{"formula": "K2CuAuI6", "sg": "I4/mmm", "xc": "DFT (LDA)", "enthalpy of formation [eV per atom]": -0.92}
{"formula": "TiZnGa", "sg": "P63/mmc", "xc": "RPA@r²SCAN", "enthalpy of formation [eV per atom]": -0.36}
{"formula": "Cd5SnSe4Te2", "sg": "Pmm2", "xc": "PET-MAD-S 1.6 (machine-learned potential)", "enthalpy of formation [eV per atom]": -0.37}
{"formula": "GeIrF6", "sg": "P-3", "xc": "SevenNet-0 (machine-learned potential)", "enthalpy of formation [eV per atom]": -1.72}
{"formula": "Ti3SiC", "sg": "Cmcm", "xc": "optPBE-vdW", "enthalpy of formation [eV per atom]": -0.82}
{"formula": "Sc3Hf2TaRu6", "sg": "Cmmm", "xc": "r²SCAN+rVV10", "enthalpy of formation [eV per atom]": -0.76}
{"formula": "TaW2Re4", "sg": "I4mm", "xc": "r²SCAN+rVV10", "remark": "doubtful: it includes the strain energy of another functional's geometry", "enthalpy of formation [eV per atom]": 0.02}
{"formula": "MnGe2", "sg": "I4/mcm", "xc": "MACE-MPA-0 (machine-learned potential)", "enthalpy of formation [eV per atom]": -0.04}
{"formula": "Ca2BiI", "sg": "R-3m", "xc": "DFT-PBEsol", "enthalpy of formation [eV per atom]": -1.24}
{"formula": "Pd6Mg2B", "sg": "Fm-3m", "xc": "DFT-r2SCAN", "enthalpy of formation [eV per atom]": -0.61}
{"formula": "GeSnO2I2", "sg": "P4mm", "xc": "DFT (LDA)", "remark": "doubtful: it relaxed to a cell whose proportions differ from the given one's by over 8%", "enthalpy of formation [eV per atom]": -1.18}
{"formula": "UPt2Al3", "sg": "P6/mmm", "xc": "MACE-MPA-0 (machine-learned potential)", "remark": "not the ground state", "enthalpy of formation [eV per atom]": -0.73}
{"formula": "Sn5Si10C", "sg": "P3m1", "xc": "vdW-DF2", "remark": "doubtful: it includes the strain energy of another functional's geometry", "enthalpy of formation [eV per atom]": 0.35}
{"formula": "Mg2ZnAl", "sg": "P1", "xc": "DFT-r2SCAN", "enthalpy of formation [eV per atom]": -0.04}
{"formula": "MoPt3Co2", "sg": "P-6m2", "xc": "DFT-r2SCAN", "enthalpy of formation [eV per atom]": -0.07}
{"formula": "Ag2TcF6", "sg": "P-3m1", "xc": "DFT (LDA)", "remark": "doubtful: it includes the strain energy of another functional's geometry", "enthalpy of formation [eV per atom]": -1.71}
{"formula": "PtIrNi2Al4", "sg": "Pmm2", "xc": "MACE-MPA-0 (machine-learned potential)", "enthalpy of formation [eV per atom]": -0.79}
{"formula": "C2H3P5O2", "sg": "P212121", "xc": "HSE06+D3(BJ)", "remark": "doubtful: it includes the strain energy of another functional's geometry", "enthalpy of formation [eV per atom]": -0.13}
{"formula": "Co2Ir2CuRu2", "sg": "Pm", "xc": "SevenNet-l3i5 (machine-learned potential)", "enthalpy of formation [eV per atom]": 0.16}
{"formula": "C6H8Br2N2Ni", "sg": "P2/c", "xc": "DFT-HSE06", "remark": "doubtful: it includes the strain energy of another functional's geometry", "enthalpy of formation [eV per atom]": -0.26}
{"formula": "PbCu3O4", "sg": "Pc", "xc": "DFT-r2SCAN", "remark": "doubtful: it includes the strain energy of another functional's geometry", "enthalpy of formation [eV per atom]": -0.65}
{"formula": "Rb3Na6SbAs2O12", "sg": "I222", "xc": "DFT-PBEsol", "enthalpy of formation [eV per atom]": -1.71}
{"formula": "LaGaSbBi", "sg": "C2221", "xc": "WC", "remark": "doubtful: it includes the strain energy of another functional's geometry", "enthalpy of formation [eV per atom]": -0.65}
{"formula": "Mn3Co4Pb", "sg": "P4/mmm", "xc": "SevenNet-l3i5 (machine-learned potential)", "remark": "doubtful: it relaxed to a cell whose proportions differ from the given one's by over 8%", "enthalpy of formation [eV per atom]": 0.18}
{"formula": "Sn2HgSeTe2", "sg": "I4/mmm", "xc": "DFT-r2SCAN", "enthalpy of formation [eV per atom]": -0.21}
{"formula": "Hf2SnV2Se10", "sg": "P-3m1", "xc": "DFT (LDA)", "remark": "doubtful: it includes the strain energy of another functional's geometry", "enthalpy of formation [eV per atom]": -0.80}
{"formula": "Hg3Be2Se4Te", "sg": "Imm2", "xc": "DFT-r2SCAN", "enthalpy of formation [eV per atom]": -0.42}
{"formula": "NbPt2Ni", "sg": "I4/mmm", "xc": "GAM", "enthalpy of formation [eV per atom]": -0.48}
{"formula": "CoIr3Ga4", "sg": "Im-3m", "xc": "DFT-PBEsol", "enthalpy of formation [eV per atom]": -0.37}
{"formula": "Sr3Ag2Zn2Sb4", "sg": "P-3m1", "xc": "SOGGA", "enthalpy of formation [eV per atom]": -0.58}
{"formula": "gallium(III) oxide (Ga2O3)", "sg": "Pbcn", "measured": "Ga2O3 (β, monoclinic, C2/m): formation enthalpy -1089.1 kJ/mol", "xc": "DFT-r2SCAN", "enthalpy of formation [eV per atom]": -2.04}
{"formula": "HfTiRhCu3", "sg": "P4mm", "xc": "SevenNet-l3i5 (machine-learned potential)", "enthalpy of formation [eV per atom]": -0.35}